Task: estimate the DFT-r2SCAN result for Ca16IrSi7O32 in Cm.
Answer: volume 14 Å³/atom

Task: estimate the DFT-r2SCAN result for Sc4TiCo5 in P4/mmm.
Answer: volume 15 Å³/atom